HSE06 + spin-orbit coupling predicts that positive charge carriers (holes) in Hf₇O₁₆Ti (P1, #1) has a Seebeck coefficient at 600 K (doping 1e+18 per cm³) of 746 μV/K, a Seebeck coefficient at 600 K (doping 1e+19 per cm³) of 548 μV/K, a Seebeck coefficient at 600 K (doping 1e+20 per cm³) of 353 μV/K and a Seebeck coefficient at 600 K (doping 1e+21 per cm³) of 175 μV/K. HSE06 + spin-orbit coupling gives electrons in Ba3Sc2O6 (I4/mmm) a Seebeck coefficient at 600 K (doping 1e+18 per cm³) of -599 μV/K, a Seebeck coefficient at 600 K (doping 1e+19 per cm³) of -400 μV/K, a Seebeck coefficient at 600 K (doping 1e+20 per cm³) of -203 μV/K and a Seebeck coefficient at 600 K (doping 1e+21 per cm³) of -40 μV/K. r²SCAN + spin-orbit coupling gives positive charge carriers (holes) in Cl₄Zr (P2/c, #13) a Seebeck coefficient at 600 K (doping 1e+18 per cm³) of 782 μV/K, a Seebeck coefficient at 600 K (doping 1e+19 per cm³) of 583 μV/K, a Seebeck coefficient at 600 K (doping 1e+20 per cm³) of 386 μV/K and a Seebeck coefficient at 600 K (doping 1e+21 per cm³) of 192 μV/K. r²SCAN + spin-orbit coupling gives holes in ScGaS3 (Pnma) a Seebeck coefficient at 600 K (doping 1e+18 per cm³) of 705 μV/K, a Seebeck coefficient at 600 K (doping 1e+19 per cm³) of 507 μV/K, a Seebeck coefficient at 600 K (doping 1e+20 per cm³) of 313 μV/K and a Seebeck coefficient at 600 K (doping 1e+21 per cm³) of 141 μV/K. HSE06 + spin-orbit coupling gives positive charge carriers (holes) in AsPRu (Pmn2₁, #31) a Seebeck coefficient at 600 K (doping 1e+18 per cm³) of 600 μV/K, a Seebeck coefficient at 600 K (doping 1e+19 per cm³) of 404 μV/K, a Seebeck coefficient at 600 K (doping 1e+20 per cm³) of 228 μV/K and a Seebeck coefficient at 600 K (doping 1e+21 per cm³) of 113 μV/K. r²SCAN + spin-orbit coupling predicts that positive charge carriers (holes) in Ba₂ClInO₃ (P4/nmm, #129) has a Seebeck coefficient at 600 K (doping 1e+18 per cm³) of 614 μV/K, a Seebeck coefficient at 600 K (doping 1e+19 per cm³) of 416 μV/K, a Seebeck coefficient at 600 K (doping 1e+20 per cm³) of 219 μV/K and a Seebeck coefficient at 600 K (doping 1e+21 per cm³) of 69 μV/K. r²SCAN + spin-orbit coupling gives conduction-band electrons in Mg₂N₃Ta (Cmc2₁, #36) a Seebeck coefficient at 600 K (doping 1e+18 per cm³) of -646 μV/K, a Seebeck coefficient at 600 K (doping 1e+19 per cm³) of -448 μV/K, a Seebeck coefficient at 600 K (doping 1e+20 per cm³) of -259 μV/K and a Seebeck coefficient at 600 K (doping 1e+21 per cm³) of -111 μV/K. r²SCAN + spin-orbit coupling gives conduction-band electrons in GeIn₂Te (I4̄2d, #122) (remark: The undoped crystal's own electrons and holes change the coefficient by 10 μV/K or more up to 10¹⁸ per cm³ at 600 K and up to 10¹⁸ at 900 K, and the second set's often at heavier doping and lower temperature too. Those values hang on the gap, and on giving electrons and holes the same relaxation time. r2SCAN usually makes a gap too narrow. HSE06 gives these bands a gap of 0.36 eV) a Seebeck coefficient at 600 K (doping 1e+18 per cm³) of -118 μV/K and a Seebeck coefficient at 600 K (doping 1e+19 per cm³) of -67 μV/K. r²SCAN + spin-orbit coupling predicts that conduction-band electrons in As₂Dy₂Ni (P6₃/mmc, #194) (remark: The undoped crystal's own electrons and holes change the coefficient by 10 μV/K or more up to 10²¹ per cm³ at 300 K, up to 10²¹ at 600 K and up to 10²¹ at 900 K, and the second set's often at heavier doping and lower temperature too. Those values hang on the overlap, and on giving electrons and holes the same relaxation time. r2SCAN can close a real gap. In the DFT code and without spin-orbit coupling, HSE06 gives these bands no gap) has a Seebeck coefficient at 600 K (doping 1e+18 per cm³) of -17 μV/K, a Seebeck coefficient at 600 K (doping 1e+19 per cm³) of -17 μV/K, a Seebeck coefficient at 600 K (doping 1e+20 per cm³) of -19 μV/K and a Seebeck coefficient at 600 K (doping 1e+21 per cm³) of -28 μV/K. HSE06 + spin-orbit coupling gives holes in CaRu2As2 (I4/mmm) a Seebeck coefficient at 600 K (doping 1e+18 per cm³) of -2 μV/K, a Seebeck coefficient at 600 K (doping 1e+19 per cm³) of -2 μV/K, a Seebeck coefficient at 600 K (doping 1e+20 per cm³) of -2 μV/K and a Seebeck coefficient at 600 K (doping 1e+21 per cm³) of -2 μV/K. r²SCAN + spin-orbit coupling predicts that electrons in BiInO3 (Pnma) has a Seebeck coefficient at 600 K (doping 1e+18 per cm³) of -661 μV/K, a Seebeck coefficient at 600 K (doping 1e+19 per cm³) of -464 μV/K, a Seebeck coefficient at 600 K (doping 1e+20 per cm³) of -274 μV/K and a Seebeck coefficient at 600 K (doping 1e+21 per cm³) of -116 μV/K. r²SCAN + spin-orbit coupling predicts that positive charge carriers (holes) in MgO₃Si post-perovskite (Cmcm, #63) has a Seebeck coefficient at 600 K (doping 1e+18 per cm³) of 868 μV/K, a Seebeck coefficient at 600 K (doping 1e+19 per cm³) of 670 μV/K, a Seebeck coefficient at 600 K (doping 1e+20 per cm³) of 472 μV/K and a Seebeck coefficient at 600 K (doping 1e+21 per cm³) of 278 μV/K.